Calculated properties

formula & case & theory & remark & result \\
\hline
clean TiN(100) & reaction Ru(EtCp)2 → C14H17Ru* + H* (by C-H scission, on the surface's metal atoms; Ru(EtCp)2 = bis(ethylcyclopentadienyl)ruthenium) at a full inhibitor layer of p-toluidine (bound by toluidine → C7H8N* + ½ H2; 5.6 per nm²), A = 1.78 nm² per cell & optB88-vdW//r²SCAN+rVV10 & not checked against measurements; a surface atom is drawn up, over an unknown barrier; from a constrained structure, not a true saddle; its electronic state is in doubt & apparent activation energy relative to the separated reactants 6.57 eV; activation barrier from the adsorbed state 7.32 eV; ΔE_TS, inhibited minus uninhibited surface, each at its best site 6.36 eV \\
SiO2(101) (α-cristobalite, NH2 coverage 4.9 nm⁻²) & tricarbonyl(trimethylenemethane)ruthenium adsorbed, A = 1.63 nm² per cell & r²SCAN+rVV10 & the slab has a lower form; the surface is metastable, as it has a lower form & minimum interatomic distance between H of the adsorbed molecule and O of the substrate surface 2.38 Å; Bader charge of the adsorbate -0.01 e \\